DFT results

Compound, Space group, Case, Functional, me* [mₑ]
La2GeI2, "P-3m1, #164", "atomically thin sheet, 2L", HISS, 0.27